First-principles data

* Ir (Fm-3m): RPBE on rescaled r2SCAN geometries Fermi-level density of states D(EF) of the bulk crystal 0.967 states/(eV atom)
* Pd2Si (P-62m): PBEsol + non-self-consistent spin-orbit coupling on rescaled r2SCAN geometries Fermi-level density of states D(EF) of the bulk crystal 0.199 states/(eV atom)
* cubic Mo (Im-3m): r2SCAN Fermi-level density of states D(EF) of the bulk crystal 0.543 states/(eV atom)
* cubic CoSi2 (Fm-3m): r2SCAN Fermi-level density of states D(EF) of the bulk crystal 0.320 states/(eV atom)
* cubic CoSi (P213): PBEsol + non-self-consistent spin-orbit coupling on rescaled r2SCAN geometries Fermi-level density of states D(EF) of the bulk crystal 0.158 states/(eV atom)
* Ru2Si (Pnma): RPBE on rescaled r2SCAN geometries Fermi-level density of states D(EF) of the bulk crystal 0.802 states/(eV atom)
* orthorhombic Ni2Si (Pnma): PBEsol on rescaled r2SCAN geometries Fermi-level density of states D(EF) of the bulk crystal 0.523 states/(eV atom)
* orthorhombic Si2Ti (Cmcm): PBEsol on rescaled r2SCAN geometries Fermi-level density of states D(EF) of the bulk crystal 0.263 states/(eV atom)
* cubic AlRh (Pm-3m): r2SCAN Fermi-level density of states D(EF) of the bulk crystal 0.217 states/(eV atom)
* Co (P63/mmc): r2SCAN on rescaled PBEsol geometries Fermi-level density of states D(EF) of the bulk crystal 0.786 states/(eV atom)
* cubic Ag (Fm-3m): r2SCAN Fermi-level density of states D(EF) of the bulk crystal 0.258 states/(eV atom)
* tetragonal PTa (I41md): PBEsol on rescaled r2SCAN geometries Fermi-level density of states D(EF) of the bulk crystal 0.0339 states/(eV atom)
* hexagonal MoP (P-6m2): PBEsol on rescaled r2SCAN geometries Fermi-level density of states D(EF) of the bulk crystal 0.384 states/(eV atom)
* cubic NZr (Fm-3m): r2SCAN Fermi-level density of states D(EF) of the bulk crystal 0.323 states/(eV atom)
* orthorhombic PtSi (Pnma): RPBE on rescaled r2SCAN geometries Fermi-level density of states D(EF) of the bulk crystal 0.243 states/(eV atom)